DFT results

Crystal & Case & Method & Remark & Result \\
\hline
vacant O site near the boundary between non-crystalline HfO$_2$ and non-crystalline In$_3$GaZn$_2$O$_8$ & 1.6 Å into the amorphous In3GaZn2O8 from interface 2, at a site bonded to 1 Hf + 2 In + 1 Zn & HSE06 & one site in one model; one charge is only metastable; the glass itself may hold the carrier; includes a wider rearrangement of the stack; a lower structure may be missing; this method missed its lab check & ε(+2/0) − E$_{VBM}$, a-In$_3$GaZn$_2$O$_8$ 3.04 eV; depth of the (+2/0) defect level below the conduction band edge of amorphous In$_3$GaZn$_2$O$_8$ -0.78 eV; ε(+2/0) − E$_{VBM}$, a-HfO$_2$ 3.07 eV; depth of the (+2/0) defect level below the conduction band edge of amorphous HfO$_2$ 2.48 eV \\
an O vacancy with added NH near the interface of amorphous Al2O3 on amorphous In3GaZn2O8 & 0.4 Å into the amorphous In3GaZn2O8 from interface 1 & HISS & one site in one model; a metastable level in HSE06; the same calculation in HSE06 missed its lab check & ε(+1/0) − E$_{VBM}$, a-In$_3$GaZn$_2$O$_8$ 1.39 eV \\